First-principles data

r²SCAN run on TiC [Fm-3m, #225], chlorine interstitial, another low site, Cl takes a site of C and pushes that atom out, Cl next to 6 Ti and 5 C, host C displaced off the lattice sites, 0.05 Å from the nearest ideal C site finished: minimum Cl-Ti distance = 2.37 Å, minimum Cl-C distance = 2.88 Å